Simulation summary

Compound, Symmetry, System, Method, Remark, Result, experiment
B1 lead selenide(110) surface, -, 17.6 Å film, GGA-PBE, -, CBM depth below vacuum 3.86 eV, PbSe (Fm-3m): electron affinity 4.2 eV
tetragonal Al6GaBP8, "P-42m, #111", "neutral aluminum vacancy (site 2 of 3), 32-atom cell", GGA-PBE, -, mean outward relaxation of the nearest neighbours around the defect -0.149 Å; largest displacement of a host atom 0.150 Å, -
hexagonal MgK6O4, "P6_3mc, #186", -, HSE03, -, theoretical largest E_g near the Fermi energy 2.884 eV; theoretical highest occupied to lowest unoccupied eigenvalue gap 2.884 eV, -
monoclinic SnTaS4, "P2/m, #10", -, r²SCAN+D3(BJ), -, mean atomic volume 21.9 A^3/atom, -
Cs2TlInF6, Fm-3m, -, PET-MAD-S 1.6 (machine-learned potential), -, formation energy -2.80 eV/atom, -
hexagonal germanium carbide, "P-6m2, #187", "neutral germanium vacancy, 36-atom cell", GGA-PBEsol, -, theoretical highest occupied to lowest unoccupied eigenvalue gap 0.000 eV, -
tetragonal SnHfGe2O8, "I-4, #82", "aluminum on the germanium site (site 1 of 2), 1 in 8", r²SCAN, -, total magnetic moment per cell 1 Bohr magnetons; largest local spin magnetic moment μ_spin 0.105 Bohr magnetons, -
orthorhombic WTaCN, "Pmm2, #25", "neutral nitrogen vacancy, 32-atom cell, from the pure elements", GGA-PBEsol, -, defect formation enthalpy ΔH_f 4.45 eV, -
monoclinic VNb4Ta3C6N2, "Cm, #8", -, r²SCAN+SOC, -, DOS within ~0.4 eV of E_F 0.615 states/eV per atom, -
2H-copper scandium oxide(11-20) surface, "P6_3/mmc, #194", 6.4 Å film, rigid-ion Morse (force field), -, surface energy per unit area 1.13 J/m², -
fcc iron(001) surface, -, 3.5 Å film, GGA-PBE, not the ground state, work function Φ 4.67 eV, "Fe (γ, Fm-3m): work function 4.31 eV (thermionic)"
SrZrO2, R3m, "(11-20) surface, 7.3 Å film", r²SCAN, -, surface energy per unit area 0.52 J/m², -
L12 Ru3Nb(111) surface, "Pm-3m, #221", 4.5 Å film, GGA-PBEsol, -, DOS within ~0.2 eV of E_F 1.255 states/eV per atom, -
PbSnO2, P4mm, "sheet, 3 layers", rev-vdW-DF2, -, energy of cleavage 0.66 J/m², -
CrTiBr6, -, two-dimensional (2D) nanosheet, LDA, -, work function Φ 5.27 eV, -
trigonal HfSTe, "P3m1, #156", "two-dimensional (2D) nanosheet, 3 layers", PBE+D3(BJ), doubtful, work function Φ 4.80 eV, -